DFT results

According to the study of a defect in HSE06 (with r2SCAN+rVV10's lattice and size correction), hydrogen at an interstitial site (H_i) in tetragonal ordered Hg0.5Cd0.5F2 (P4/mmm) has a HSE06 formation energy of H_i⁺ at the VBM (H2 gas reference) of -2.47 eV.

At the the study of a defect in HSE06 (with r2SCAN+rVV10's lattice and size correction) level, hydrogen at an interstitial site (H_i) in hexagonal CdHgCaF6 (P-6) shows a HSE06 formation energy of H_i⁺ at the VBM (H2 gas reference) of -3.07 eV.